Compound & Symmetry & Case & Method & Remark & Result \\
\hline
IrZn6 & Fm-3m & - & PET-MAD-S 1.6 (machine-learned potential) & - & volume 14.9 Å³/atom \\
Mg$_{4}$GeTe$_{3}$S$_{2}$ & Cm & using the Mg$_{4}$GeSe$_{3}$S$_{2}$ cell parameters & GGA-PBEsol & doubtful & static dielectric constant 47.2 \\
RhPtW & I4mm & - & vdW-DF3-opt1 & - & density of states within about 0.2 eV of the Fermi level 0.743 states/eV per atom; mean Fermi velocity 5.110 10⁵ m/s \\
Cs$_{2}$SICl$_{3}$Br$_{2}$ & Fmm2 & - & r2SCAN meta-GGA & - & mean distance from I to its nearest neighbour 2.693 Å \\